DFT results

Within DFT (r2SCAN), a Si dangling bond (backed by two Si and one O) with added F near the interface of SiO2 on Si0.75Ge0.25(001) strained to Si (located in Si0.75Ge0.25, interface 2 at a distance of 0.8 Å) (remark: one site in one model; shallow levels aren't counted; a lower structure may be missing) is found to have a charge state with the lowest formation energy at every Fermi level in the Si0.75Ge0.25 gap of 0.00 e.